Computed values

Calculations on the TS1 structure on the aqueous-phase pathway for Al–As scission of Al(OH)₂(H₂O)-AsH₂ (a molecular model of AlAs) by the OH⁻ anion (3 further explicit waters, etchant at 1 mol/L, hydrolysis; at this point: Al-As breaks) with ωB97M-V/SMD//B3LYP-D4 yield a Wiberg bond index of the Al–As bond to the leaving group of 0.15, an intrinsic atomic orbital (IAO) charge on the Al center of 1.48 e and an IAO atomic charge on the departing As atom of -0.70 e.